Within r²SCAN+rVV10, CuAlP2S6 [R3, rhombohedral] is found to have a maximum longitudinal piezoelectric constant e33 of 0.19 C/m2, a maximum longitudinal piezoelectric strain coefficient of 4.0 pC/N, a g33,max of 66.4 mV m/N, a largest shear piezoelectric strain constant of 7.8 pC/N, a hydrostatic piezoelectric strain constant of 2.2 pC/N and a maximum electromechanical coupling coefficient k_t² of 0.7 %.
Within DFT-PBEsol, orthorhombic MgGeN2 [Pna21, orthorhombic] is found to have a maximum longitudinal piezoelectric constant e33 of 1.29 C/m2, a maximum longitudinal piezoelectric strain coefficient of 6.9 pC/N, a g33,max of 67.9 mV m/N, a largest shear piezoelectric strain constant of 9.4 pC/N, a hydrostatic piezoelectric strain constant of 0.7 pC/N and a maximum electromechanical coupling coefficient k_t² of 6.5 %.